Calculated properties

1. Si, substitutional zinc atom complexed with a copper interstitial ($\mathrm{Zn_{Si}}$–$\mathrm{Cu_{i}}$), charge 0, spin 1/2, about Cs symmetry, nucleus: Si with 4 Si at 2.35 to 2.36 Å, 3.86 Å from the atom with the most spin, mean of 2 alike: r²SCAN on HSE06 geometries site spin magnetisation (Voronoi-cell integration) 0.024 electrons
2. monoclinic HfO2 (P21/c), P on O's site, charge 0, spin 1/2, on the O site with 3 Hf at a mean 2.08 Å, about C1 symmetry, nucleus: P with 4 Hf at 2.42 to 2.78 Å and 3 O at 2.59 to 2.76 Å, part of the defect and with the most spin: DD-PBE0 on HSE06 geometries (remark: this charge is never the stable one) site spin magnetisation (Voronoi-cell integration) 0.618 electrons
3. 4H-SiC (P63mc), Y on Si's site, 4H polytype, charge 0, spin 1/2, on the quasi-cubic site of Si, about Cs symmetry, nucleus: Si with 4 C at 1.86 to 1.91 Å, 1.88 Å from the atom with the most spin, mean of 3 alike: DD-PBE0 on HSE06 geometries site spin magnetisation (Voronoi-cell integration) 0.002 electrons
4. alpha-quartz SiO$_{2}$, lead atom occupying a silicon lattice site ($\mathrm{Pb_{Si}}$), charge +1, spin 1/2, about C1 symmetry, nucleus: Si with 4 O at 1.58 to 1.70 Å, 1.7 Å from the atom with the most spin: PBEsol on HSE06 geometries (remark: HSE06, which gave the structure, may spread the hole too far) site spin magnetisation (Voronoi-cell integration) -0.010 electrons